crystal & space group & functional & lowest photon energy with direct absorption coefficient α_dir ≥ 1 μm⁻¹ [eV] & computed onset–gap separation (E_onset − E_gap) [eV] & lowest photon energy with direct absorption coefficient α_dir ≥ 10 μm⁻¹ [eV] & optical absorption coefficient for vertical transitions at a wavelength of 589 nm [per μm] & theoretical maximum power conversion efficiency of a 0.5 μm thick solar cell from direct absorption [%] \\
\hline
Cs2RbTlF4 & P2/m & r²SCAN shifted to the HSE06 gap & 5.58 & 0.30 & 5.71 & 0.00 & 0.0 \\
2H delafossite silver aluminium oxide & - & r²SCAN shifted to the HSE06 gap & 4.39 & 1.54 & 4.46 & 0.00 & 0.0 \\
Hg2SiF6 & P-1 & r²SCAN+rVV10 shifted to the HSE06 gap & 4.10 & 0.00 & 4.22 & 0.00 & 0.0 \\
gamma-glycine (aminoethanoic acid) & - & r²SCAN+rVV10 shifted to the HSE06 gap & 7.02 & 0.15 & 7.50 & 0.00 & 0.0 \\
Na4TlRh3O8 & R-3m & r²SCAN shifted to the HSE06 gap & 3.32 & 0.39 & 3.58 & 0.00 & 2.1 \\
NiSrF5 & P212121 & r²SCAN+U shifted to the HSE06 gap & 3.19 & 0.11 & 3.36 & 0.00 & 2.9 \\
Ba3SrNb2O9 & P63/m & r²SCAN shifted to the HSE06 gap & 5.26 & 0.08 & 5.81 & 0.00 & 0.0 \\
Rb2Cu3F8 & C2/m & r²SCAN shifted to the HSE06 gap & 5.27 & 0.80 & 5.47 & 0.00 & 0.0 \\
NaFeTi3O8 & Cm & r²SCAN+U shifted to the HSE06 gap & 3.94 & 0.01 & 4.08 & 0.00 & 0.1 \\
potassium pentafluoroantimonate & P21/c & r²SCAN shifted to the HSE06 gap & 6.03 & 0.07 & 6.08 & 0.00 & 0.0 \\
MnLuCsO3 & Cmcm & r²SCAN+U shifted to the HSE06 gap & 3.42 & 0.46 & 5.12 & 0.00 & 1.5 \\
Cr3BO6 & Pnma & r²SCAN+U shifted to the HSE06 gap & 4.26 & 0.03 & 4.62 & 0.00 & 0.0 \\